Calculated properties

Compound, Space group, Case, Method, Remark, Effective activation energy for Al vacancy-mediated diffusion at 300 °C (formation + migration) [eV], Effective activation energy for Zr vacancy-mediated diffusion at 300 °C (formation + migration) [eV], "Ea = E_f + Em for diffusion mediated by Al antisite-vacancy pairs at 300 °C, effective value [eV]", "Apparent activation energy for interstitial-mediated diffusion at 300 °C, Al interstitial, formation plus migration [eV]", "Apparent activation energy for interstitial-mediated diffusion at 300 °C, Zr interstitial, formation plus migration [eV]"
Zr3Al, Pm-3m, 0.2 at.% excess Al, r²SCAN + dilute-defect thermodynamics, this method missed its lab check on diffusion in compounds, 5.29, 2.99, 2.85, 3.33, 5.15